{"compound": "Zr single atom on defective free-standing 1H-WS2 monolayer with a seven-atom vacancy (1 W + its 6 S neighbours)", "system": "adsorption minimum, periodically repeated 74-atom sheet", "method": "HSE06+rVV10 on r2SCAN+rVV10 geometries", "HOMO level, with the atom-side vacuum level as zero [eV]": -5.73, "LUMO energy referenced to vacuum at the atom-bearing face [eV]": -5.22}
{"compound": "single Pb atom on free-standing monolayer 1H-WSe2 with a V_WSe3 vacancy complex (one W and three neighbouring Se, cut from the upper face)", "system": "adsorbed state reached from the upper face, periodic substrate layer of 77 atoms", "method": "HSE06+rVV10 on r2SCAN+rVV10 geometries", "HOMO level, with the atom-side vacuum level as zero [eV]": -4.87, "LUMO energy referenced to vacuum at the atom-bearing face [eV]": -4.18}
{"compound": "single Ca atom on freestanding pristine monolayer 1H-MoSe2", "system": "adsorption minimum, periodically repeated 81-atom sheet", "method": "HSE06+rVV10 on r2SCAN+rVV10 geometries", "remark": "the spin state depends on the k-mesh", "HOMO level, with the atom-side vacuum level as zero [eV]": -3.73, "LUMO energy referenced to vacuum at the atom-bearing face [eV]": -3.45}
{"compound": "one Sr adatom on free-standing monolayer h-BN with a Stone-Wales defect", "system": "adsorbed state reached from the upper face, periodic substrate layer of 72 atoms", "method": "HSE06+rVV10 on r2SCAN+rVV10 geometries", "remark": "the atom heals the defect", "HOMO level, with the atom-side vacuum level as zero [eV]": -4.22, "LUMO energy referenced to vacuum at the atom-bearing face [eV]": -1.74}
{"compound": "Cd single atom on pristine GaSe monolayer, free-standing", "system": "adsorption minimum, periodically repeated 64-atom sheet", "method": "HSE06+rVV10 on r2SCAN+rVV10 geometries", "HOMO level, with the atom-side vacuum level as zero [eV]": -5.66, "LUMO energy referenced to vacuum at the atom-bearing face [eV]": -3.39}
{"compound": "one Pt atom on free-standing single-layer 1H-MoS2 with 2 S vacancies at nearest separation across the two faces, at +2% (tensile) biaxial strain", "system": "adsorption minimum, periodically repeated 79-atom sheet", "method": "HSE06+rVV10 on r2SCAN+rVV10 geometries", "HOMO level, with the atom-side vacuum level as zero [eV]": -6.12, "LUMO energy referenced to vacuum at the atom-bearing face [eV]": -4.69}
{"compound": "single Ta atom on unsupported pristine monolayer hexagonal BN at 2% equibiaxial tensile strain", "system": "adsorption minimum, periodically repeated 72-atom sheet", "method": "HSE06+rVV10 on r2SCAN+rVV10 geometries", "HOMO level, with the atom-side vacuum level as zero [eV]": -4.35, "LUMO energy referenced to vacuum at the atom-bearing face [eV]": -2.46}